Calculated properties

atomic N adsorbed on amorphous SiO2 with 4.1 OH per nm², coverage 0.69 per nm² / r²SCAN+rVV10 (remark: one small patch, and a learned potential made the glass; the surface is metastable, as it has a lower form; a bond of the surface opens) / deformation energy of the surface: 4.11 eV / interaction energy of the deformed adsorbate and surface: -5.23 eV / nonlocal dispersion term of the adsorption energy: -0.07 eV / zero-point energy change on adsorption: 0.11 eV / highest harmonic wavenumber of the adsorbate: 1164 cm-1